According to Boltzmann equation in PET-MAD, on a structure that the potential relaxed and DFT didn't, MgH2 (P-3m1) (temperature: 300) has a share of the lattice thermal conductivity that is tunnelling between modes at 300 K by the Boltzmann equation in a learned potential of 1.00 %, a share of the heat-carrying phonons' scattering that is by four-phonon collisions at 300 K by the Boltzmann equation in a learned potential of 9.0 %, a free path beyond which half of the heat is carried at 300 K by the Boltzmann equation in a learned potential of 25.8 nm, a lattice thermal conductivity along a at 300 K by the Boltzmann equation in a learned potential of 22.77 W/(m K), a lattice thermal conductivity along b at 300 K by the Boltzmann equation in a learned potential of 22.77 W/(m K) and a lattice thermal conductivity along c at 300 K by the Boltzmann equation in a learned potential of 1.93 W/(m K).
At the Boltzmann equation in PET-MAD, on a structure that the potential relaxed and DFT didn't level, ordered In$_{0.25}$Ga$_{0.75}$As (No. 121) (temperature: 300) shows a share of the lattice thermal conductivity that is tunnelling between modes at 300 K by the Boltzmann equation in a learned potential of 0.88 %, a share of the heat-carrying phonons' scattering that is by four-phonon collisions at 300 K by the Boltzmann equation in a learned potential of 10.5 %, a free path beyond which half of the heat is carried at 300 K by the Boltzmann equation in a learned potential of 207.7 nm, a lattice thermal conductivity along a at 300 K by the Boltzmann equation in a learned potential of 19.77 W/(m K), a lattice thermal conductivity along b at 300 K by the Boltzmann equation in a learned potential of 19.77 W/(m K) and a lattice thermal conductivity along c at 300 K by the Boltzmann equation in a learned potential of 17.91 W/(m K).
According to Boltzmann equation in PET-MAD, on a structure that the potential relaxed and DFT didn't, ordered In$_{0.5}$Al$_{0.5}$N (No. 115) (temperature: 300) has a share of the lattice thermal conductivity that is tunnelling between modes at 300 K by the Boltzmann equation in a learned potential of 0.00 %, a share of the heat-carrying phonons' scattering that is by four-phonon collisions at 300 K by the Boltzmann equation in a learned potential of 4.0 %, a free path beyond which half of the heat is carried at 300 K by the Boltzmann equation in a learned potential of 262.8 nm, a lattice thermal conductivity along a at 300 K by the Boltzmann equation in a learned potential of 127.33 W/(m K), a lattice thermal conductivity along b at 300 K by the Boltzmann equation in a learned potential of 127.33 W/(m K) and a lattice thermal conductivity along c at 300 K by the Boltzmann equation in a learned potential of 80.68 W/(m K).
According to Boltzmann equation in PET-OMat, on a structure that the potential relaxed and DFT didn't, Lu$_3$VO$_6$ (No. 206) (temperature: 300) has a share of the lattice thermal conductivity that is tunnelling between modes at 300 K by the Boltzmann equation in a learned potential of 24.24 %, a share of the heat-carrying phonons' scattering that is by four-phonon collisions at 300 K by the Boltzmann equation in a learned potential of 2.9 %, a free path beyond which half of the heat is carried at 300 K by the Boltzmann equation in a learned potential of 17.5 nm, a lattice thermal conductivity along a at 300 K by the Boltzmann equation in a learned potential of 3.11 W/(m K), a lattice thermal conductivity along b at 300 K by the Boltzmann equation in a learned potential of 3.11 W/(m K) and a lattice thermal conductivity along c at 300 K by the Boltzmann equation in a learned potential of 3.11 W/(m K).
According to Boltzmann equation in PET-MAD, on a structure that the potential relaxed and DFT didn't, ZnBe$_2$O$_3$ (No. 44) (temperature: 300) has a share of the lattice thermal conductivity that is tunnelling between modes at 300 K by the Boltzmann equation in a learned potential of 0.58 %, a share of the heat-carrying phonons' scattering that is by four-phonon collisions at 300 K by the Boltzmann equation in a learned potential of 3.8 %, a free path beyond which half of the heat is carried at 300 K by the Boltzmann equation in a learned potential of 118.7 nm, a lattice thermal conductivity along a at 300 K by the Boltzmann equation in a learned potential of 52.66 W/(m K), a lattice thermal conductivity along b at 300 K by the Boltzmann equation in a learned potential of 29.85 W/(m K) and a lattice thermal conductivity along c at 300 K by the Boltzmann equation in a learned potential of 36.36 W/(m K).
At the Boltzmann equation in PET-MAD, on a structure that the potential relaxed and DFT didn't level, KNaLa$_2$Zn$_4$As$_4$O$_2$ (No. 99) (temperature: 300) shows a share of the lattice thermal conductivity that is tunnelling between modes at 300 K by the Boltzmann equation in a learned potential of 6.70 %, a share of the heat-carrying phonons' scattering that is by four-phonon collisions at 300 K by the Boltzmann equation in a learned potential of 8.8 %, a free path beyond which half of the heat is carried at 300 K by the Boltzmann equation in a learned potential of 10.4 nm, a lattice thermal conductivity along a at 300 K by the Boltzmann equation in a learned potential of 3.75 W/(m K), a lattice thermal conductivity along b at 300 K by the Boltzmann equation in a learned potential of 3.75 W/(m K) and a lattice thermal conductivity along c at 300 K by the Boltzmann equation in a learned potential of 0.56 W/(m K).
According to Boltzmann equation in PET-MAD, on a structure that the potential relaxed and DFT didn't, PbLa$_4$Si$_3$O$_{13}$ (No. 173) (temperature: 300) has a share of the lattice thermal conductivity that is tunnelling between modes at 300 K by the Boltzmann equation in a learned potential of 60.79 %, a share of the heat-carrying phonons' scattering that is by four-phonon collisions at 300 K by the Boltzmann equation in a learned potential of 13.1 %, a free path beyond which half of the heat is carried at 300 K by the Boltzmann equation in a learned potential of 2.1 nm, a lattice thermal conductivity along a at 300 K by the Boltzmann equation in a learned potential of 0.69 W/(m K), a lattice thermal conductivity along b at 300 K by the Boltzmann equation in a learned potential of 0.69 W/(m K) and a lattice thermal conductivity along c at 300 K by the Boltzmann equation in a learned potential of 1.15 W/(m K).
At the Boltzmann equation in PET-MAD, on a structure that the potential relaxed and DFT didn't level, LiNbO2 (P63/mmc) (temperature: 300) shows a share of the lattice thermal conductivity that is tunnelling between modes at 300 K by the Boltzmann equation in a learned potential of 1.30 %, a share of the heat-carrying phonons' scattering that is by four-phonon collisions at 300 K by the Boltzmann equation in a learned potential of 12.9 %, a free path beyond which half of the heat is carried at 300 K by the Boltzmann equation in a learned potential of 15.6 nm, a lattice thermal conductivity along a at 300 K by the Boltzmann equation in a learned potential of 17.51 W/(m K), a lattice thermal conductivity along b at 300 K by the Boltzmann equation in a learned potential of 17.51 W/(m K) and a lattice thermal conductivity along c at 300 K by the Boltzmann equation in a learned potential of 4.47 W/(m K).
According to Boltzmann equation in PET-MAD, on a structure that the potential relaxed and DFT didn't, ScGe$_2$SbTe$_6$ (No. 146) (temperature: 300) has a share of the lattice thermal conductivity that is tunnelling between modes at 300 K by the Boltzmann equation in a learned potential of 2.00 %, a share of the heat-carrying phonons' scattering that is by four-phonon collisions at 300 K by the Boltzmann equation in a learned potential of 6.0 %, a free path beyond which half of the heat is carried at 300 K by the Boltzmann equation in a learned potential of 56.5 nm, a lattice thermal conductivity along a at 300 K by the Boltzmann equation in a learned potential of 4.44 W/(m K), a lattice thermal conductivity along b at 300 K by the Boltzmann equation in a learned potential of 4.44 W/(m K) and a lattice thermal conductivity along c at 300 K by the Boltzmann equation in a learned potential of 0.66 W/(m K).
According to Boltzmann equation in PET-OMat, on a structure that the potential relaxed and DFT didn't, MgVO$_2$ (No. 166) (temperature: 300) has a share of the lattice thermal conductivity that is tunnelling between modes at 300 K by the Boltzmann equation in a learned potential of 0.85 %, a share of the heat-carrying phonons' scattering that is by four-phonon collisions at 300 K by the Boltzmann equation in a learned potential of 13.3 %, a free path beyond which half of the heat is carried at 300 K by the Boltzmann equation in a learned potential of 20.3 nm, a lattice thermal conductivity along a at 300 K by the Boltzmann equation in a learned potential of 25.12 W/(m K), a lattice thermal conductivity along b at 300 K by the Boltzmann equation in a learned potential of 25.12 W/(m K) and a lattice thermal conductivity along c at 300 K by the Boltzmann equation in a learned potential of 19.33 W/(m K).
According to Boltzmann equation in PET-MAD, on a structure that the potential relaxed and DFT didn't, KAg3Sn4Si6As12 (R3m) (temperature: 300) has a share of the lattice thermal conductivity that is tunnelling between modes at 300 K by the Boltzmann equation in a learned potential of 11.16 %, a share of the heat-carrying phonons' scattering that is by four-phonon collisions at 300 K by the Boltzmann equation in a learned potential of 5.6 %, a free path beyond which half of the heat is carried at 300 K by the Boltzmann equation in a learned potential of 41.6 nm, a lattice thermal conductivity along a at 300 K by the Boltzmann equation in a learned potential of 1.51 W/(m K), a lattice thermal conductivity along b at 300 K by the Boltzmann equation in a learned potential of 1.51 W/(m K) and a lattice thermal conductivity along c at 300 K by the Boltzmann equation in a learned potential of 1.45 W/(m K).
According to Boltzmann equation in PET-MAD, on a structure that the potential relaxed and DFT didn't, CsK$_2$VSe$_4$ (No. 62) (temperature: 300) has a share of the lattice thermal conductivity that is tunnelling between modes at 300 K by the Boltzmann equation in a learned potential of 40.86 %, a share of the heat-carrying phonons' scattering that is by four-phonon collisions at 300 K by the Boltzmann equation in a learned potential of 17.4 %, a free path beyond which half of the heat is carried at 300 K by the Boltzmann equation in a learned potential of 7.9 nm, a lattice thermal conductivity along a at 300 K by the Boltzmann equation in a learned potential of 0.36 W/(m K), a lattice thermal conductivity along b at 300 K by the Boltzmann equation in a learned potential of 0.31 W/(m K) and a lattice thermal conductivity along c at 300 K by the Boltzmann equation in a learned potential of 0.29 W/(m K).
According to Boltzmann equation in PET-MAD, on a structure that the potential relaxed and DFT didn't, ZnGaSbTe (No. 160) (temperature: 300) has a share of the lattice thermal conductivity that is tunnelling between modes at 300 K by the Boltzmann equation in a learned potential of 0.00 %, a share of the heat-carrying phonons' scattering that is by four-phonon collisions at 300 K by the Boltzmann equation in a learned potential of 13.0 %, a free path beyond which half of the heat is carried at 300 K by the Boltzmann equation in a learned potential of 179.8 nm, a lattice thermal conductivity along a at 300 K by the Boltzmann equation in a learned potential of 18.42 W/(m K), a lattice thermal conductivity along b at 300 K by the Boltzmann equation in a learned potential of 18.42 W/(m K) and a lattice thermal conductivity along c at 300 K by the Boltzmann equation in a learned potential of 18.15 W/(m K).
According to Boltzmann equation in PET-MAD, on a structure that the potential relaxed and DFT didn't, LuVNi$_2$SnGe (No. 115) (temperature: 300) has a share of the lattice thermal conductivity that is tunnelling between modes at 300 K by the Boltzmann equation in a learned potential of 1.34 %, a share of the heat-carrying phonons' scattering that is by four-phonon collisions at 300 K by the Boltzmann equation in a learned potential of 2.7 %, a free path beyond which half of the heat is carried at 300 K by the Boltzmann equation in a learned potential of 34.7 nm, a lattice thermal conductivity along a at 300 K by the Boltzmann equation in a learned potential of 9.11 W/(m K), a lattice thermal conductivity along b at 300 K by the Boltzmann equation in a learned potential of 9.11 W/(m K) and a lattice thermal conductivity along c at 300 K by the Boltzmann equation in a learned potential of 6.98 W/(m K).
At the Boltzmann equation in PET-MAD, on a structure that the potential relaxed and DFT didn't level, MgTiTeO6 (P42nm) (temperature: 300) shows a share of the lattice thermal conductivity that is tunnelling between modes at 300 K by the Boltzmann equation in a learned potential of 3.65 %, a share of the heat-carrying phonons' scattering that is by four-phonon collisions at 300 K by the Boltzmann equation in a learned potential of 2.7 %, a free path beyond which half of the heat is carried at 300 K by the Boltzmann equation in a learned potential of 59.1 nm, a lattice thermal conductivity along a at 300 K by the Boltzmann equation in a learned potential of 13.31 W/(m K), a lattice thermal conductivity along b at 300 K by the Boltzmann equation in a learned potential of 13.31 W/(m K) and a lattice thermal conductivity along c at 300 K by the Boltzmann equation in a learned potential of 13.56 W/(m K).
According to Boltzmann equation in PET-MAD, on a structure that the potential relaxed and DFT didn't, NiPtO$_2$ (No. 47) (temperature: 300) has a share of the lattice thermal conductivity that is tunnelling between modes at 300 K by the Boltzmann equation in a learned potential of 0.04 %, a share of the heat-carrying phonons' scattering that is by four-phonon collisions at 300 K by the Boltzmann equation in a learned potential of 5.0 %, a free path beyond which half of the heat is carried at 300 K by the Boltzmann equation in a learned potential of 177.4 nm, a lattice thermal conductivity along a at 300 K by the Boltzmann equation in a learned potential of 121.81 W/(m K), a lattice thermal conductivity along b at 300 K by the Boltzmann equation in a learned potential of 143.15 W/(m K) and a lattice thermal conductivity along c at 300 K by the Boltzmann equation in a learned potential of 92.51 W/(m K).